First-principles data

one adsorbed Ni atom on an Ir(111) substrate was studied in r²SCAN+rVV10 (remark: functionals disagree on its spin), where its closest Ir separation at the energetically most favourable adsorption site equals 2.43 Å, its adsorption height at the most stable site, measured from the clean surface's topmost atom equals 1.84 Å, its Bader charge in the ground-state adsorption site equals 0.35 e, its abs(ms) of the adatom from Hirshfeld partitioning, lowest-energy adsorption site equals 1.02 μB and its ΔE_hcp-fcc equals -0.011 eV.